DFT results

MACE-MPA-0 (machine-learned potential) gives Al2O5Zr (Cmcm) (+1% biaxial strain in the (001) plane) a volume of 11.6 Å³ per atom.
MACE-MPA-0 (machine-learned potential) predicts that CMgZr2 (P6_3/mmc) has a bulk modulus of 75 GPa.
r2SCAN+SOC gives AlLaN4Sc2 (Pmmm) a formation energy of -1.55 eV per atom.
OFR2 gives Ag4O4PbSr (C2) a mean electron effective mass of 0.66 electron masses.
r2SCAN-L predicts that Ag2PdPt5 (Amm2) has a theoretical band gap of 0.00 eV.
r2SCAN predicts that Cl4Cu2Zn (P-42m) has a volume of 21.5 Å³ per atom.
PET-OMAD-S (machine-learned potential) predicts that MgPb3SnTe5 (R3m) has a shear modulus (Hill average) of 20.18 GPa, a Young's modulus (Hill average) of 51.96 GPa, an elastic constant C11 of 65.13 GPa, an elastic constant C12 of 22.91 GPa, an elastic constant C13 of 33.71 GPa and an elastic constant C33 of 55.85 GPa.
HSE12 gives MoC (Cmcm) a lowest optical phonon at the zone centre (negative if imaginary) of 134.3 cm⁻¹.
HISS+SOC predicts that AsBa2NSr (P4/mmm) has a mean electron effective mass of 0.21 electron masses.
r2SCAN predicts that Br4KTl3 (Pm-3m) has a volume of 37.0 Å³ per atom.
N12 gives C6Si4TaTi (P3m1) (+1.2% biaxial strain in the (10-10) plane) (remark: doubtful: the average over energy may be far from the value at the Fermi level itself, and can even change the other way) a density of states within about 0.4 eV of the Fermi level of 0.184 states/eV per atom.
r2SCAN gives Cu3Ru (I4/mmm) a density of 9.986 g/cm³, a mean distance to the nearest neighbour of 2.561 Å, a lattice constant a of 3.702 Å, a lattice constant c of 7.079 Å and a mean distance from the Cu site to its 12 nearest neighbours of 2.580 Å.